DFT results

At the PW91 level, tetragonal Cs₂HI [No. 127] shows a theoretical E_g of 2.95 eV.
According to optB88-vdW, MgCd3O4 [Amm2] has a theoretical E_g of 0.33 eV.